Task: estimate the r²SCAN result for TiAgZnIn [P4mm].
Answer: indium 5s occupation number per atom 1.1, occupied In 5s band centre relative to EF -6.36 eV, indium 5p occupation number per atom 2.5 and occupied In 5p band centre relative to EF -3.52 eV